Computed values

At the PBE+D3(BJ) level, a nanosheet of monoclinic HfSeS (space group Cm) (thickness 1 layer) shows a cleaving energy of 0.4 J/m2.
According to r2SCAN+D3(BJ), a niobium atom occupying a molybdenum lattice site (next to 3 S and 3 Se) in trigonal Mo2SSe3 (space group P-3m1) (sublattice concentration 1/12) (remark: doubtful) has a net spin magnetic moment per cell of 0.124 μB and a largest atomic spin magnetic moment of 0.036 μB.
According to MACE-MPA-0 (machine-learned potential), Co2NiSi6 (space group P-3m1) has an average volume per atom of 13 A^3/atom.
At the DFT (PBE) level, a neutral oxygen interstitial in trigonal LiAg2 (space group P-3m1) (27-site supercell) (remark: doubtful) shows a D(E) averaged from about 0.4 eV below to about 0.4 eV above EF of 0.244 states/eV per atom.
At the DFT (PBEsol) level, LaIn2ScO6 (space group R3) shows an average volume per atom of 13 A^3/atom.
At the DFT-LDA level, monoclinic Mg3Al4 (space group C2/m) shows a lattice constant a of 9.780 Å, a b lattice parameter of 2.944 Å, a length of lattice vector c of 8.839 Å and a β angle of the conventional unit cell of 95.16 deg.
According to DFT (PBEsol), a neutral Ga vacancy (next to 5 Al and 7 Ga) in GaAl (space group Pm) (32-atom cell, Ga-rich) has an energy of formation of 0.3 eV.
According to DFT-LDA, neutral antisite selenium on the tellurium sublattice in trigonal PtSeTe (space group P3m1) (27-atom supercell, elemental reference states) (remark: doubtful: it includes the strain energy of another functional's geometry) has an energy of formation of 0.2 eV.